Calculated properties

According to r²SCAN, LiCd2(SeO3)2(OH) (P2_1/c) has a CBM effective mass of 1.40 mₑ.